Calculated properties

DFT-r2SCAN predicts that the (101) surface of Ag2Al2TeS3 [C2] has a surface energy of 0.5 J/m2.
r²SCAN+rVV10 gives the bismuth phosphide BiP5 [P2_1/m] a shear modulus of 33 GPa and a Young's modulus of 82 GPa.
DFT-r2SCAN predicts that ZnSiF6 [R-3] (anion: F) has an energy of hydrolysis to HF of 0.34 eV per H₂O.
DFT-r2SCAN predicts that ordered Hf0.25Zr0.75 [P-6m2] has an energy of formation of 0.0 eV/atom.
r²SCAN+U gives the gallium rhodium molybdenum oxide Ga7RhMo8O32 [Fmm2] (remark: the magnetic order is undecided) a largest atomic moment of 0.56 μB, a magnetisation of 0.00 T and a lead of parallel spins over the best other order of -7 meV per magnetic atom.
DFT-r2SCAN gives a (101) slab of rhodium silicide Rh2Si [I4/mcm] a work function of 4.9 eV.
r²SCAN+rVV10 gives Na in an interstitial position (Na(i)) in ordered Mg0.5Hg0.5Se0.5S0.5 [R3m] (remark: may include the filling of a band) a binding energy of one added Na atom of 0.00 eV and a voltage for one added Na atom of 0.00 V.
DFT-r2SCAN gives pyrite-type MgO2 (face: (1 1 1)) a mean surface energy of the equilibrium shape of 1.05 J/m², a share of the equilibrium shape on its main form of face of 100 %, a flatness of the equilibrium shape of 1, an elongation of the equilibrium shape of 1, a sphericity of the equilibrium shape of 0.806 and a formation energy of a 5 nm particle of -1.798 eV per atom.
RPBE predicts that a (201) slab of lead dysprosium telluride PbDy4Te3 [Cmmm] has an adsorption energy of N by RPBE of -0.08 eV.
DFT-r2SCAN gives Sr24GaIr7O48 [P-1] a shear modulus of 43 GPa and a Young's modulus of 112 GPa.
the RPA on a reaction (on r²SCAN's orbitals) gives LaCuSi [P63/mmc] (reaction: uptake_O2) an energy given off on taking up O2 by the RPA of 11.10 eV per molecule.
DFT-HSE06 predicts that the mercury beryllium telluride HgBe2Te3 [Cc] has a theoretical band gap of 2.1 eV.